First-principles data

## orthorhombic PtNb6Ti (Amm2)
r2SCAN results
electronic density of states N(EF) with SO coupling: 0.95 per eV per atom
cohesive energy per atom with spin-orbit coupling (SOC): 6.23 eV/atom

## CsPtSn2 (Cmcm)
r2SCAN results
electronic density of states N(EF) with SO coupling: 0.45 per eV per atom

## hexagonal InAuAg6 (P-6m2)
r2SCAN results
electronic density of states N(EF) with SO coupling: 0.23 per eV per atom

## monoclinic Cd2UBa2As4 (C2/m)
r2SCAN+rVV10 results
electronic density of states N(EF) with SO coupling: 0.24 per eV per atom

## monoclinic GaIr2 (P2/m)
r2SCAN results
electronic density of states N(EF) with SO coupling: 0.50 per eV per atom

## rhombohedral Sn4Ir2Ni (R-3m)
r2SCAN results
electronic density of states N(EF) with SO coupling: 0.43 per eV per atom

## trigonal ZrPoS (P3m1)
r2SCAN+rVV10 results
electronic density of states N(EF) with SO coupling: 0.34 per eV per atom

## Ti8Ge2Sb (C2/m)
r2SCAN results
electronic density of states N(EF) with SO coupling: 0.77 per eV per atom